1. BaGaPd (C2/m): DFT (r2SCAN) interband part of Im ε(ω) at a photon energy of 0.5 eV 42, interband part of Im ε(ω) at a photon energy of 0.75 eV 33, interband part of Im ε(ω) at a photon energy of 1 eV 27, interband part of Im ε(ω) at a photon energy of 1.25 eV 29, interband part of Im ε(ω) at a photon energy of 1.5 eV 25, interband part of Im ε(ω) at a photon energy of 2 eV 11